Computed values

* V_O near the a-ZrO2/a-SiO2 interface, distance to interface 2 = 4.1 Å, in a-SiO2, Si coordination number 2: HSE06 hybrid DFT (remark: one site in one model; a metastable level; this method missed its lab check; includes rebonding) mass-weighted displacement ΔQ between charge states +1 and 0 13.3 amu^½ Å
* amorphous HfO2 on amorphous SiO2, interstitial O (charge -2; 0.3 Å into the amorphous SiO2 from the interface; nearest its centre are O at 0.0 Å, Si at 1.6 Å and Hf at 2.1 Å) in a stack: PBEsol on HSE06 geometries (remark: atoms' shifts narrowly missed their lab check; one small model of the interface; includes a wider rearrangement of the stack; atoms move off their sites) initial-state O 1s core-level shift (CLS) in binding energy due to the defect for a single atom at 2.7 Å from its centre (lower in value of 2 inequivalent sites there) -0.46 eV, initial-state O 1s core-electron binding energy shift (ΔCEBE) induced by the defect on one atom lying 2.7 Å from its centre, the higher in value of 2 classes at that radius -0.08 eV, O 1s ΔBE due to the defect (initial state, single atom, r = 3.1 Å from the defect centre) -0.48 eV, O 1s ΔBE due to the defect (initial state, single atom, r = 3.2 Å from the defect centre) -0.54 eV, Si 2p ΔBE due to the defect (initial state, single atom, r = 3.3 Å from the defect centre) -0.25 eV, O 1s ΔBE due to the defect (initial state, single atom, r = 3.3 Å from the defect centre) -0.35 eV
* amorphous Na2Si2O5, one H2 molecule, at one cell's bottleneck, in a ring of 2 Na, 4 Si and 6 O atoms, centred 2.25 Å from the nearest atom of the undisturbed glass, closest contact H to O 2.10 Å: transition-state theory on r2SCAN+rVV10 (remark: not checked against measurements; a learned potential made the glass; one of the path's saddles is unconfirmed, so the barrier may be too low; uncertain by an order of magnitude or more; a real film may be far more permeable) log_10 of the 25 °C dilute-gas permeability through that cell, expressed in mol s⁻¹ m⁻¹ Pa⁻¹ -21.7, log_10 of the 200 °C dilute-gas permeability through that cell, expressed in mol s⁻¹ m⁻¹ Pa⁻¹ -18.5, log_10 of the 400 °C dilute-gas permeability through that cell, expressed in mol s⁻¹ m⁻¹ Pa⁻¹ -16.9
* wurtzite aluminium nitride (P63mc), As substituting for Al (AsAl), 1 × 10²⁰ cm⁻³ defects in the -1 charge state, 1 unpaired electron each, excluding scattering by free carriers: HSE06 (partly with r2SCAN force constants) + T-matrix and Boltzmann transport (remark: the same calculation in r2SCAN missed its lab check on dopants that give free carriers; the defect's scattering is probably a little low; leaves out scattering by the defect's spin or reorientation; from a small supercell, whose images affect the defect strongly) in-plane (⊥ c) lattice thermal conductivity at 300 K 103 W/mK, phonon thermal conductivity parallel to the c-axis at T = 300 K 106 W/mK
* amorphous Al2O3 on β-Ga2O3(-201), Al atom (bonded to 4 O at 1.85 to 1.93 Å; 1.7 Å from the defect's centre; 4.1 Å into the amorphous Al2O3 from the interface) at an O vacancy (charge 0; 4.4 Å into the amorphous Al2O3 from the interface) in a stack: HSE06 ΔSCF (remark: atoms' shifts narrowly missed their lab check; one small model of the interface; the glass has partly ordered; the frozen core made Al's shifts 12% off in test molecules) defect-induced shift in the Al 2p binding energy of the same atom -0.71 eV
* NH2NH on NH-precovered Mo(321) (12.6 NH/nm²), periodic surface cell of 1.11 square nanometres: rev-vdW-DF2 nearest-neighbour N_ads–Mo_surf distance 2.18 Å, length of the longest N-H bond within the adsorbed species 1.03 Å, intra-adsorbate N–N bond length 1.46 Å
* O interstitial near the SiO2/4H-SiC(11-20) interface, 1.0 Å from interface 2 in a-SiO2, bonded to 2 Si for q = +2 and to 2 Si for q = -2: HSE06 hybrid DFT (remark: one site in one model; includes a wider rearrangement of the stack; the defect moves or rebonds away from this site; its depth differs with its charge; this method missed its lab check) Et − Ev (+1/0), a-SiO2 4.23 eV, (+1/0) charge transition level below the CBM of amorphous SiO2 3.25 eV
* (001)-oriented polar orthorhombic Hf0.5Zr0.5O2 film (space group Pca2_1) between two short-circuited RuAl(110) electrodes, thickness 8 cation planes, ordered alloy, CsCl-structured RuAl at the film's in-plane lattice, abrupt single-domain model, polarization from the cubic fluorite reference, 1/2 O per outermost cation added at the top interface, P pointing down, away from the top interface: PBEsol on r2SCAN+rVV10 geometries (remark: the same calculation in HSE06 missed its lab check) Φn (P pointing away from the interface) 1.40 eV, electron barrier Φe at the interface with positive bound polarization charge 1.45 eV, φBp at the interface where P points from the electrode into the film 2.65 eV, hole Schottky barrier height with polarization pointing toward the interface 2.60 eV